compound & space group & theory & ε$_{1}$ at 633 nm & imaginary part of the relative permittivity at 633 nm \\
\hline
rock-salt terbium monoselenide & - & r2SCAN meta-GGA & -5.9 & 1.9 \\
LaRhPtSn$_{2}$ & P4/nmm & r2SCAN meta-GGA & -0.57 & 20 \\
VRhIr2 & Amm2 & r2SCAN meta-GGA & 12 & 58 \\
Li$_{2}$PdBr$_{5}$ & Cmcm & r2SCAN+rVV10 & 2.0 & 7.2 \\
Sr$_{2}$RhC$_{2}$ & P$\bar{3}$m1 & r2SCAN meta-GGA & 6.0 & 7.4 \\
Sc4PdCu2Ag & R-3m & r2SCAN meta-GGA & -4.0 & 6.7 \\
LaRhIrGa$_{2}$ & I$\bar{4}$m2 & r2SCAN meta-GGA & 0.78 & 22 \\
WFeCo$_{2}$ & P4/mmm & r2SCAN meta-GGA & 3.1 & 50 \\
BaLaPt$_{2}$Sb$_{2}$ & P$\bar{3}$m1 & r2SCAN+rVV10 & 1.4 & 9.1 \\
PdPt$_{3}$In$_{4}$ & R3 & r2SCAN meta-GGA & -6.0 & 25 \\
Mg$_{2}$NiGe$_{2}$ & C2/m & r2SCAN meta-GGA & 5.4 & 19 \\
PtAgAu$_{2}$ & P4/mmm & r2SCAN meta-GGA & -7.5 & 15 \\
SrMg$_{2}$RhZn & P4/mmm & r2SCAN meta-GGA & 3.6 & 11 \\
Sr2RhPd4Sn3 & P-4m2 & r2SCAN meta-GGA & -8.1 & 13 \\
YAuGeTe3 & Cmcm & r2SCAN+rVV10 & 20 & 17 \\
Y3Zr4 & P63/m & r2SCAN meta-GGA & -0.64 & 24 \\
Mn$_{5}$Rh$_{3}$ & Cmmm & r2SCAN meta-GGA & 4.3 & 33 \\
Pd$_{7}$InBi$_{2}$Sb$_{2}$ & C2/m & r2SCAN meta-GGA & -14 & 21 \\
Ni3Al7 & Im-3m & r2SCAN meta-GGA & 8.9 & 35 \\
Ca$_{2}$Au$_{2}$Al$_{6}$Si$_{3}$ & I4mm & r2SCAN meta-GGA & 4.7 & 23 \\
TlCuZrTe$_{2}$S & Cmcm & r2SCAN+rVV10 & 14 & 13 \\
Fr$_{2}$RbZnF$_{6}$ & Fm$\bar{3}$m & r2SCAN meta-GGA & 2.5 & 0.02 \\
SrPtSn & C2/m & r2SCAN meta-GGA & -3.5 & 13 \\
Sc$_{6}$NiSb$_{2}$ & P$\bar{6}$2m & r2SCAN meta-GGA & 3.4 & 11 \\